First-principles data

| Formula | System | Theory | Remark | Interaction energy at a separation of 1.2 Å [eV] | Interaction energy at a separation of 1.3 Å [eV] | Interaction energy at a separation of 1.4 Å [eV] | Interaction energy at a separation of 1.5 Å [eV] | Interaction energy at a separation of 1.6 Å [eV] | Interaction energy at a separation of 1.8 Å [eV] |
|---|---|---|---|---|---|---|---|---|---|
| isolated neutral Mn–Cu atom pair | lowest electronic state found, relative to the separated-atom limit | scalar-relativistic r2SCAN | not checked against measurements | 29.40 | 18.57 | 11.29 | 6.497 | 3.418 | 0.103 |